Simulation summary

Nb$_{3}$CN$_{2}$ (space group P-3m1), (0001) plane strained biaxially by +1.2% / PET-MAD-S 1.6 (machine-learned potential) / mean atomic volume 11.2 Å³ per atom